{"compound": "α-cristobalite SiO2(101) with a single-silanol density of 4.9 nm⁻²", "system": "band of the skeletal bend at CH bonded to two C and Hf (the lower in wavenumber of 2 such; 4 modes per cell) at the reacting site after the step O-H* + HfCp2Cl2 → O-Hf(C5H5)2Cl* + HCl, in-plane cell area of 1.6 nm²", "method": "r2SCAN+rVV10", "remark": "such values missed their lab check in r2SCAN+rVV10; the product may have lower forms", "ν̃_harm of the band's lowest-wavenumber component [1/cm]": 620, "upper end of the band's harmonic frequency range [1/cm]": 639}